Within r2SCAN meta-GGA, NdIrInGa4 (P4/mmm, #123) (remark: doubtful: it includes the strain energy of another functional's geometry) is found to have an E_f of -0.17 eV per atom.
CH3Cl (Cmc21, #36) (at 1.5 GPa) was studied in r2SCAN0, where its calculated minimum direct band gap equals 8.413 eV.
Within DFT (PBEsol), VCr2GaO6 (R3, #146) (remark: not the ground state) is found to have a cell volume per atom of 9.7 Å^3/atom.
Ba3RhC3N3 (P63/m) (at 4 GPa) was studied in r2SCAN meta-GGA, where its relative change in volume ΔV/V0 equals -6.369 %.
CdSnAs2 (Cm) (on the lattice of HgSnAs2) was studied in HSEsol, where its N(E) within ~0.2 eV of EF equals 0.066 states/eV per atom.
Within HSE06 hybrid DFT, Ti3N4 (Pnma) (on the lattice of Zr3N4) (remark: doubtful: a control may not isolate what it is meant to, or may not be quite as described) is found to have a calculated minimum direct band gap of 1.969 eV.
Within HSE06 hybrid DFT, Ba3PbO4 (Cmmm, #65) is found to have an E_f of -2.12 eV per atom.
Pu2SOF2 (I222, #23) was studied in r2SCAN meta-GGA, where its total magnetic moment per atom equals 1.67 μB/atom.